wurtzite AlN, S(N)-O(N) complex, charge +1, spin 1/2, about C1 symmetry, nucleus: Al with 3 N at 1.88 to 1.91 Å and 1 O at 2.04 Å, 2.69 Å from the atom with the most spin
functional: PBEsol on HSE06 geometries
remark: this charge is never the stable one
quadrupole coupling constant CQ(²⁷Al): 11.4 MHz
spin-up minus spin-down electron count in the atom's Voronoi cell: 0.154 electrons